alpha-molybdenum ditelluride, Mo-site Li by DD-RSH-CAM (remark: a charge may not be stable) => transition level ε(-/2-) measured from the VBM 0.89 eV, transition level ε(-/2-) measured down from the CBM 0.25 eV, transition level ε(2-/3-) measured from the VBM 0.98 eV, transition level ε(2-/3-) measured down from the CBM 0.16 eV
NH₃-promoted Si–N hydrolysis of the silicon nitride model cluster Si(NHSiH₃)₂(NH₂)-NH₂ in water, extra explicit waters: 3, etchant: 1 M, mechanism: associative by r²SCAN-D4/SMD//B3LYP-D4 (remark: this method missed its lab check; ωB97M-V's Si-N barriers are far below those from measured etch rates) => overall free-energy barrier ΔG‡ (25 °C, largest climb from the reactants or any earlier minimum) 54.4 kJ/mol, log10 of the pseudo-first-order Eyring rate constant per bond in s⁻¹ at 25 °C and 1 mol/L etchant 3.3
perovskite-phase BaTiO₃ with Sr occupying 4 of the Ba sites and Zr occupying 4 of the Ti sites in 8 formula units, single SQS cell clamped at its stress-free shape and volume, P1 space group, pseudocubic setting with a ≤ b ≤ c, one domain, T = 0 K by GGA-PBEsol (remark: the same calculation in r2SCAN+rVV10 missed its lab check; the cell is polar, so this may be a frozen ferroelectric's response) => static relative permittivity ε_r (lowest principal value) 58.8, intermediate principal static dielectric constant 67.6, largest principal zero-frequency dielectric constant 81.3
amorphous InGaZnO4 of low density (5.53 g/cm³), O atom (of those within 4 Å) whose 1s level changes most at an O vacancy (charge +2) by HSE06 on r²SCAN geometries (remark: such values missed their lab check; a learned potential made the glass; some sites include a lasting rearrangement of the glass) => 33-site mean of the magnitude of C_Q = eQV_zz/h for O-17 4.35 MHz, minimum absolute nuclear quadrupole coupling constant C_Q of oxygen-17 among 33 sites 1.76 MHz, largest absolute ¹⁷O quadrupole coupling constant C_Q among 33 sites 7.17 MHz, spread (1 s.d.) in the absolute value of the nuclear quadrupole coupling constant C_Q of ¹⁷O among 33 sites 1.59 MHz, average absolute ¹⁷O quadrupole coupling constant C_Q for the 3 sites where O is bonded to 1 Ga and 3 Zn 2.47 MHz
the intermediate in the aqueous cleavage of the Ge-Si bond of GeH(SiH3)(OH)-SiH3 (a cluster model of SiGe) by F⁻ with NH4⁺, 3 further explicit waters, etchant at 1 mol/L, its parts already together, direct path with no adduct; at this point: with the bond broken and a new group on the center by B3LYP-D4/C-PCM => Ge–Si_LG distance (LG: leaving group) 4.181 angstrom, new Ge–F bond length 1.827 angstrom, ∠(new ligand–central atom–leaving group) 101 °
unsaturated Si bond on an Si atom bonded to one Ge, one O and one Si near the interface of HfO₂/SiO₂ on Si₀.₇₅Ge₀.₂₅(001) with the in-plane lattice constant of Si, 0.6 Å into the Si0.75Ge0.25 from interface 1, the upper (001) face of Si0.75Ge0.25 against SiO2, total charge 0, reaction: Si-F → bare Si + F in a nearby bond by HSE (remark: one path at one site in one model; not checked against measurements) => ΔE_rxn 2.31 eV
wurtzite CdSe (P63mc) with In on 6.25% of the Cd sites (1.1×10²¹ cm⁻³), periodic array of neutral dopants, at the undoped r2SCAN+rVV10 lattice, no spin-orbit coupling by TASK on r²SCAN geometries (remark: not checked against measurements) => no. of mobile electrons per dopant atom 1
an O vacancy near the interface of SiO2 on 4H-SiC(1-100), 2.0 Å into the amorphous SiO2 from interface 1, at a site bonded to 2 Si, Fermi level at the VBM of 4H-SiC, against O2 molecules by HISS (remark: one site in one model; not checked against measurements) => ΔE_f, charge state +2 5.90 eV, ΔE_f, charge state +1 6.07 eV